Computed values

Fe2PdNi6 intermetallic (C2/m), (001)-oriented surface, thickness t = 7.1 Å by r2SCAN -> near-Fermi-level density of states (DOS, window half-width ≈ 0.2 eV) 1.021 states/eV per atom, DOS spin polarization near E_F -73.63 %, largest single-site spin moment (m_max) 3.122 μ_B
calcium aluminum silicide (Ca2AlSi) (Amm2), (010)-oriented surface, thickness t = 19.9 Å by PBEsol+D3 -> near-Fermi-level density of states (DOS, window half-width ≈ 0.2 eV) 0.443 states/eV per atom
MoPtNi2 (I4/mmm) by PBEsol -> near-Fermi-level density of states (DOS, window half-width ≈ 0.2 eV) 0.798 states/eV per atom, ⟨v_F⟩ 3.476 10⁵ m/s, Voigt–Reuss–Hill shear modulus 105.6 GPa, Hill Young's modulus E_H 280.3 GPa, elastic modulus C11 390.1 GPa, elastic modulus C12 226.4 GPa
LuSn2 (Cmcm), (001) surface, 10.6 Å film by HSE06 -> near-Fermi-level density of states (DOS, window half-width ≈ 0.2 eV) 0.465 states/eV per atom
zirconium manganese germanide (ZrMnGe), (001) thin film, ~14 Å thick, indexed on the ordered crystal's axes, outermost Zr replaced by Ti by SOGGA -> near-Fermi-level density of states (DOS, window half-width ≈ 0.2 eV) 0.617 states/eV per atom
RhNi4 intermetallic (I4/m) by optB88-vdW -> near-Fermi-level density of states (DOS, window half-width ≈ 0.2 eV) 1.504 states/eV per atom, DOS spin polarization near E_F -44.84 %, largest single-site spin moment (m_max) 0.636 μ_B
nickel phosphide (Ni3P) (Cmcm), (001)-oriented surface, thickness t = 6.6 Å by r²SCAN+rVV10 -> near-Fermi-level density of states (DOS, window half-width ≈ 0.2 eV) 0.686 states/eV per atom
strontium gold phosphide (SrAuP) (P-6m2), (11-20)-oriented surface, thickness t = 6.4 Å by LDA -> near-Fermi-level density of states (DOS, window half-width ≈ 0.2 eV) 0.163 states/eV per atom
Y4AgAl3 intermetallic (P4/mmm), (110)-oriented surface, thickness t = 10.0 Å by PBEsol -> near-Fermi-level density of states (DOS, window half-width ≈ 0.2 eV) 0.708 states/eV per atom
Sc3GeS2 (Immm), (001) surface, 22.3 Å film by HSE06 -> near-Fermi-level density of states (DOS, window half-width ≈ 0.2 eV) 0.274 states/eV per atom
V8Ru (I4/mmm), (110) surface, 18.8 Å film by HSE06 -> near-Fermi-level density of states (DOS, window half-width ≈ 0.2 eV) 0.871 states/eV per atom
magnesium palladium antimonide (MgPd2Sb) (Fm-3m), (110)-oriented surface, thickness t = 11.4 Å by PBEsol -> near-Fermi-level density of states (DOS, window half-width ≈ 0.2 eV) 0.365 states/eV per atom